Calculated properties

r²SCAN run on BaLaTi2S5 in P4/mmm finished: E_form = -2.0 eV atom⁻¹
GGA-PBEsol run on orthorhombic ScSiNO2 in Imma finished: E_form = -2.4 eV atom⁻¹
LDA run on orthorhombic Ag3CuSn2 in Amm2 (remark: doubtful: it includes the strain energy of another functional's geometry) finished: E_form = 0.1 eV atom⁻¹
r2SCAN+rVV10 run on orthorhombic LiHgBi in Cmcm finished: E_form = -0.2 eV atom⁻¹